Calculated properties

When Hf1 O4 W1 [Pc] is calculated with PET-OMat-S (machine-learned potential), the wavenumber of the lowest-lying optical phonon at the Brillouin zone centre (negative if imaginary) is 104.0 1/cm.
When TaSiC2 [P63mc] is calculated with DFT (PBE), the wavenumber of the lowest-lying optical phonon at the Brillouin zone centre (negative if imaginary) is 65.34 1/cm.
When B4 Fe7 Mn1 [Cmm2] is calculated with DFT (PBE), the DOS near EF (about ±0.4 eV) is 0.902 states/eV per atom, the spin polarisation near the Fermi level is 1.36 % and the largest local magnetic moment (spin contribution) is 1.772 μB.
We ran DFT (PBE) on LaPdGa6 [P4/mmm] and found that its cell volume per atom is 19.6 Å^3/atom.
Experimentally, GeS (Pnma) has a band gap of 1.8 eV (orthorhombic). We ran GW (G₀W₀@PBE) on orthorhombic GeS [Pnma] and found that its calculated E_gap is 1.40 eV.
We ran PET-OMat-S (machine-learned potential) on C2 Si1 Sn1 [P-4m2] and found that its cell volume per atom is 13.2 Å^3/atom.
When Chevrel-phase NaMo6Se8 (+2% equibiaxial strain in (10-10)) is calculated with MACE-MPA-0 (machine-learned potential), the energy difference ΔE with respect to the unstrained lattice is 3.609 meV per atom and the mean in-plane stress (negative in compression) is 1.294 GPa.
We ran DFT (PBE) on C1 Ca1 O3 [Pnma] (+2% equibiaxial strain in (010)) and found that its hole conductivity effective mass (directional harmonic mean) is 2.951 m₀, its energy difference ΔE with respect to the unstrained lattice is 2.508 meV per atom and its mean in-plane stress (negative in compression) is 1.799 GPa.